BEEF-vdW run on TiWCo5RuAl4 (Pmmm) (remark: doubtful: it includes the strain energy of another functional's geometry) finished: excess enthalpy over a mechanical mixture of Pmmm TiWRu6Al4 and Pmmm TiWCo6Al4 = 21.80 meV per atom